First-principles data

Sc2MoGa5 (space group #107), neutral Mo-on-Ga antisite defect (Mo_Ga) (10-fold site), relative to the pure elements, supercell of 32 atoms
functional: HSE06
remark: doubtful: it includes the strain energy of another functional's geometry
formation enthalpy: 0.68 eV

Mn3B2 (space group P4/mbm), neutral Mn vacancy (4-fold site), 40-atom cell, Mn-rich
functional: PET-OMat-S (machine-learned potential)
formation enthalpy: 2.03 eV

La2YSn (space group P4/mmm), neutral Y-on-Sn antisite, 32-atom cell, from the pure elements
functional: HSE06
remark: doubtful: it includes the strain energy of another functional's geometry
formation enthalpy: 2.87 eV

MgHfPd2 (space group P63/mmc), neutral Pd-on-Mg antisite, 32-atom cell, from the pure elements
functional: optB86b-vdW
remark: doubtful: it includes the strain energy of another functional's geometry
formation enthalpy: 0.14 eV